Formula & Symmetry & Case & Functional & Remark & Energy relative to the ferromagnetic start [meV per Ni atom] \\
\hline
L10 NiPt & P4/mmm & spins alternating (001) planes & r2SCAN meta-GGA & doubtful: it includes the strain energy of another functional's geometry & 72.90 \\